First-principles data

Crystal & Space group & System & Functional & Workfunction [eV] \\
\hline
Mn₃Ti₃SiAs₂ & No. 189 & (101̄0) surface plane, Ti-terminated, with As beneath & r²SCAN & 3.9 \\
Co₂La₅ & No. 15 & (001) surface plane, Co-terminated, with La beneath & r²SCAN & 2.8 \\